Calculated properties

| compound | system | theory | remark | binding energy to a neighbouring Zr vacancy (positive if they attract) [eV] |
|---|---|---|---|---|
| Ga at an Zr site in a-ZrB₂ | mean over sites | PBEsol on r2SCAN geometries | not checked against measurements; a learned potential made the glass; some hops differ from the host atom's; sites were chosen for an easy hop of the host's atom | 0.23 |